Computed values

Q: What does r²SCAN give for an In atom (bonded to 6 O; 3.00 Å from the defect) at interstitial H (charge +1; as a hydroxyl; nearest metals Ga at 2.3 Å, Ga at 2.3 Å, Zn at 2.5 Å, In at 2.9 Å and In at 3.0 Å) in amorphous InGaZnO4 of low density (5.53 g/cm³) (remark: not checked against measurements; a learned potential made the glass; includes a lasting rearrangement of the glass; without the cell's charged background, about 0.2 eV higher per unit of positive charge; with the core hole its sign may differ)?
A: The initial-state In 1s core-level binding energy shift relative to the In average in the defect-free film is 0.07 eV and the defect-induced initial-state shift in the In 1s binding energy of the same atom is 0.04 eV.